CrPd2Ni3P3 [Amm2] by TPSS (remark: doubtful: it includes the strain energy of another functional's geometry) -> enthalpy of formation -0.49 eV atom⁻¹
Pd4Cu2InSn [No. 65] by SevenNet-0 (machine-learned potential) -> enthalpy of formation -0.41 eV atom⁻¹
ZrV3N4 [No. 139] by PET-MAD-S 1.6 (machine-learned potential) -> enthalpy of formation -1.28 eV atom⁻¹
Zr4N2AsSb [No. 187] by PBEsol -> ρ(300 K) 34.2 μΩ·cm
PtCuAl [No. 164] by HSE06 -> lowest zone-centre optic mode frequency (negative when imaginary) 71.28 cm⁻¹
CsGaTe2 [P-1] by PBEsol -> direction-averaged hole mass m_h (harmonic mean) 0.817 m₀, relative energy vs. the C2/c polymorph 2.07 meV atom⁻¹
NaInRuH6 [P312] by r2SCAN -> conduction-band effective mass 0.63 m₀
Al2In2N2PAs [No. 1] by r2SCANh -> calculated band gap 1.63 eV
Cd4AsPAt2 [No. 82] by HSE06 -> average volume per atom 34.6 Å³/atom
MoRh3Zn2 [No. 123] by r2SCAN -> electronic density of states near the Fermi level (within about 0.2 eV) 0.588 states/eV per atom, direction-averaged ω_p 5.937 eV, ab-plane unscreened plasma frequency 6.492 eV, bare c-axis plasma frequency ω_p,c 4.632 eV, ρ × λ (directional average) 8.470 10⁻¹⁶ Ω m², product of resistivity and electron mean free path in the ab plane 7.054 10⁻¹⁶ Ω m²
Sr2SCl2 [R-3m], on the lattice of Sr2SBr2 by r2SCAN+D3(BJ) -> lowest zone-centre optic mode frequency (negative when imaginary) 65.48 cm⁻¹
LaHfAs [No. 129] by PBEsol -> C33 139.7 GPa, C44 25.01 GPa, direction-averaged ω_p 2.712 eV, ab-plane unscreened plasma frequency 2.898 eV, bare c-axis plasma frequency ω_p,c 2.293 eV, ρ × λ (directional average) 28.13 10⁻¹⁶ Ω m²
Hg2Zn3SeTe4 [No. 160] by PBEsol -> lowest zone-centre optic mode frequency (negative when imaginary) 20.34 cm⁻¹, κ_l,avg (300 K) 1.475 W/mK, phonon thermal conductivity perpendicular to the c-axis at 300 K 1.862 W/mK, orientation-averaged phonon thermal conductivity at 300 K for isotopically pure material 1.497 W/mK
Mg2CdHgZn2Te6 [No. 3] by PBEsol -> conduction-band effective mass 0.06 m₀
In6NP2As3 [No. 156], ε_biax = +1% in the (0001) plane by PET-OMAD-S (machine-learned potential) -> energy relative to the unstrained structure 1.892 meV atom⁻¹, average in-plane stress (σ_xx + σ_yy)/2 (tensile > 0) 1.195 GPa
Hf2TiSe6 [No. 164], cell parameters taken from Hf2TiS6 by r2SCAN+D3(BJ) -> lowest zone-centre optic mode frequency (negative when imaginary) 30.48 cm⁻¹
PbZn4SSe4 [No. 119] by PET-OMAD-S+D3(BJ) (machine-learned potential) -> average volume per atom 23.5 Å³/atom
SrBi2O4 [C2/m], -1.5% biaxial strain in the (100) plane by rVV10 -> average volume per atom 18.1 Å³/atom
BaCuZnIn [No. 160] by PBEsol -> C13 21.02 GPa, C33 58.15 GPa, C44 12.41 GPa, VRH Poisson's ratio 0.320, speed of sound (longitudinal, polycrystalline) 3.329 km s⁻¹, polycrystalline transverse sound velocity 1.712 km s⁻¹
Ga5PAs4 [No. 119] by PET-MAD-S 1.6 (machine-learned potential) (remark: without LO-TO splitting) -> highest phonon wavenumber at q = 0 (without LO–TO splitting) 349 cm⁻¹
LiAgB2Te4 [I-4] by r2SCAN -> conduction-band effective mass 0.57 m₀
Mo3Ru [P2/m], on the lattice of Mo3Ag by HSE06 -> calculated band gap 0.00 eV; vs observed: unstrained Mo3Ru (A15, Pm-3n): band gap = 0 eV (a metal, no gap)
MgHg4SSe4 [No. 160] by vdW-DF2 -> enthalpy of formation -0.29 eV atom⁻¹
MnZnCl2 [No. 12] by HISS -> average volume per atom 29.7 Å³/atom